Computed values

According to DFT-PBEsol, Mg1 S1 Se1 Zn1 in P1 has an atomic volume of 22 Å^3/atom.

At the DFT-r2SCAN level, Al1 As1 Na3 P1 in C2/m shows an atomic volume of 23 Å^3/atom.

At the vdW-DF-C09 level, CH4 in I-43m (P = 0.5 GPa) shows an atomic volume of 8 Å^3/atom.

According to MS-B86bl, Al8 Cu3 Ni1 in Pm-3m has an atomic volume of 16 Å^3/atom.

At the DFT-HSE06 level, In1 Sc2 Se1 in R3m shows an atomic volume of 22 Å^3/atom.

According to DFT-PBEsol, Co2 Dy1 Ti2 in I4/mmm (-0.75% strain applied along the [100] axis) has an atomic volume of 16 Å^3/atom.

At the BLYP level, Bi4 Ge1 Mg2 Pb1 in I-4 shows an atomic volume of 41 Å^3/atom.

According to DFT-PBEsol, MgZn3Hg2O6 in Pm has an atomic volume of 12 Å^3/atom.

According to BLYP, Au1 Cu1 In4 in P4/mmm has an atomic volume of 26 Å^3/atom.

At the BEEF-vdW level, Br3 Cs2 I1 Rb2 in Cmmm shows an atomic volume of 51 Å^3/atom.

According to DFT-PBEsol, Cl6 K1 Mg1 Rh1 in P312 has an atomic volume of 26 Å^3/atom.

At the DFT (LDA) level, Ca1 Ge1 in Cmcm shows an atomic volume of 24 Å^3/atom.